r2SCAN + spin-orbit coupling run on Ca3Ni7B2 (R-3m, no. 166), mobile holes (h⁺) (remark: The undoped crystal's own electrons and holes change the coefficient by 10 μV/K or more up to 10²¹ per cm³ at 300 K, up to 10²¹ at 600 K and up to 10²¹ at 900 K, and the second set's often at heavier doping and lower temperature too. Those values, of which some even have their sign reversed, hang on the overlap, and on giving electrons and holes the same relaxation time. r2SCAN can close a real gap. HSE06 gives these bands no gap) finished: largest ratio of power factor to scattering time at room temperature = 0.039 ×10¹⁰ W/(m K² s)
HSE06 + spin-orbit coupling run on C5H12CuIN2S (P-1, no. 2), mobile holes (h⁺) finished: largest ratio of power factor to scattering time at room temperature = 8.1 ×10¹⁰ W/(m K² s), largest ratio of power factor to scattering time at 600 K = 16 ×10¹⁰ W/(m K² s), largest ratio of power factor to scattering time at 900 K = 18 ×10¹⁰ W/(m K² s)
r2SCAN + spin-orbit coupling run on chalcopyrite CuGaSe2 (I-42d), holes (remark: The undoped crystal's own electrons and holes change the coefficient by 10 μV/K or more up to 10¹⁸ per cm³ at 600 K and up to 10¹⁹ at 900 K, and the second set's often at heavier doping and lower temperature too. Those values, of which some even have their sign reversed, hang on the gap, and on giving electrons and holes the same relaxation time. r2SCAN usually makes a gap too narrow. HSE06 gives these bands a gap of 1.30 eV) finished: largest ratio of power factor to scattering time at room temperature = 13 ×10¹⁰ W/(m K² s), largest ratio of power factor to scattering time at 600 K = 41 ×10¹⁰ W/(m K² s), largest ratio of power factor to scattering time at 900 K = 66 ×10¹⁰ W/(m K² s)
r2SCAN + spin-orbit coupling run on CuCdAlS3 (Cm, no. 8), mobile holes (h⁺) (remark: The undoped crystal's own electrons and holes change the coefficient by 10 μV/K or more up to 10¹⁸ per cm³ at 900 K, and the second set's often at heavier doping and lower temperature too. Those values hang on the gap, and on giving electrons and holes the same relaxation time. r2SCAN usually makes a gap too narrow. HSE06 gives these bands a gap of 1.93 eV) finished: largest ratio of power factor to scattering time at room temperature = 14 ×10¹⁰ W/(m K² s), largest ratio of power factor to scattering time at 600 K = 24 ×10¹⁰ W/(m K² s), largest ratio of power factor to scattering time at 900 K = 32 ×10¹⁰ W/(m K² s)